Calculated properties

## TlDy3Te2 [Immm]
r²SCAN results
ρ: 8.94 g/cm³
ΔE vs. competing phases: -7 meV per atom
total DOS at the Fermi energy: 0.24 per eV per atom

## Mg2NiO3 [C2/m]
r2SCAN+U results
ρ: 4.66 g/cm³
ΔE vs. competing phases: 7 meV per atom

## Y2MnFeO6 [#14]
r2SCAN+U results
ρ: 5.64 g/cm³
ΔE vs. competing phases: 8 meV per atom

## Zn3Al2Te6 [C2]
r²SCAN results
ρ: 5.09 g/cm³
ΔE vs. competing phases: 10 meV per atom
cohesive energy: 2.85 eV atom⁻¹

## V6MnSi [#200]
r²SCAN results
ρ: 6.29 g/cm³
ΔE vs. competing phases: 30 meV per atom
cohesive energy: 4.78 eV atom⁻¹
total DOS at the Fermi energy: 0.68 per eV per atom

## Ag2MgGeTe4 [#82]
r²SCAN results
ρ: 5.35 g/cm³
ΔE vs. competing phases: 4 meV per atom
cohesive energy: 2.88 eV atom⁻¹

## DyPSe4 [P-1]
HSE results
ρ: 4.53 g/cm³
ΔE vs. competing phases: -53 meV per atom

## Mn3TeO6 [#148]
r2SCAN+U results
ρ: 5.28 g/cm³
ΔE vs. competing phases: 9 meV per atom
measured: density 5.31 g/cm³ (Mg3TeO6 type, X-ray density)

## Ca2Sn2Bi [#65], no spin
r2SCAN+rVV10 results
ρ: 5.83 g/cm³
cohesive energy: 3.38 eV atom⁻¹
total DOS at the Fermi energy: 0.337 per eV per atom

## RbLiCdTe2 [I-4m2]
r2SCAN+rVV10 results
ρ: 4.82 g/cm³
ΔE vs. competing phases: -40 meV per atom
cohesive energy: 2.78 eV atom⁻¹

## Ti2Ta3Mo4 [#139]
r²SCAN results
ρ: 11.48 g/cm³
ΔE vs. competing phases: 72 meV per atom
cohesive energy: 6.26 eV atom⁻¹
total DOS at the Fermi energy: 1.31 per eV per atom

## LiNiCu3 [#63]
r²SCAN results
ρ: 7.57 g/cm³
ΔE vs. competing phases: 57 meV per atom
cohesive energy: 3.55 eV atom⁻¹
total DOS at the Fermi energy: 0.36 per eV per atom

## BaSb2O(BO3)2 [#176]
r2SCAN+rVV10 results
ρ: 5.25 g/cm³
ΔE vs. competing phases: 115 meV per atom
cohesive energy: 5.58 eV atom⁻¹

## SnBi [#119]
r2SCAN+rVV10 results
ρ: 8.97 g/cm³
ΔE vs. competing phases: 91 meV per atom
cohesive energy: 2.92 eV atom⁻¹
total DOS at the Fermi energy: 0.53 per eV per atom

## Li2PdGa [F-43m]
r²SCAN results
ρ: 5.70 g/cm³
ΔE vs. competing phases: -22 meV per atom
cohesive energy: 3.06 eV atom⁻¹
total DOS at the Fermi energy: 0.34 per eV per atom

## Cu5Ag [#123]
r²SCAN results
ρ: 9.46 g/cm³
ΔE vs. competing phases: 61 meV per atom
cohesive energy: 3.66 eV atom⁻¹
total DOS at the Fermi energy: 0.29 per eV per atom

## ZrAuZn2 [#63]
r²SCAN results
ρ: 10.28 g/cm³
ΔE vs. competing phases: 4 meV per atom
cohesive energy: 3.44 eV atom⁻¹
total DOS at the Fermi energy: 0.42 per eV per atom

## Fe5Ir3 [#123]
r²SCAN results
ρ: 13.48 g/cm³
ΔE vs. competing phases: 18 meV per atom
cohesive energy: 5.75 eV atom⁻¹
total DOS at the Fermi energy: 0.30 per eV per atom

## Fe3B4 [#71]
r²SCAN results
ρ: 6.47 g/cm³
ΔE vs. competing phases: 71 meV per atom
cohesive energy: 5.68 eV atom⁻¹
total DOS at the Fermi energy: 0.26 per eV per atom

## MnP-type PtGe
rev-vdW-DF2 results
ρ: 13.37 g/cm³
ΔE vs. competing phases: -39 meV per atom
total DOS at the Fermi energy: 0.26 per eV per atom

## CaAu8Bi3 [#160]
r2SCAN+rVV10 results
ρ: 14.71 g/cm³
ΔE vs. competing phases: 15 meV per atom
cohesive energy: 3.56 eV atom⁻¹
total DOS at the Fermi energy: 0.25 per eV per atom

## HoRu2B2 [#70]
r²SCAN results
ρ: 9.14 g/cm³
ΔE vs. competing phases: -29 meV per atom
total DOS at the Fermi energy: 0.25 per eV per atom

## V5Cr [#65]
r²SCAN results
ρ: 6.51 g/cm³
cohesive energy: 4.46 eV atom⁻¹
total DOS at the Fermi energy: 1.26 per eV per atom

## Sc3Bi2Te [#12]
r2SCAN+rVV10 results
ρ: 7.17 g/cm³
ΔE vs. competing phases: 20 meV per atom
cohesive energy: 4.39 eV atom⁻¹
total DOS at the Fermi energy: 0.39 per eV per atom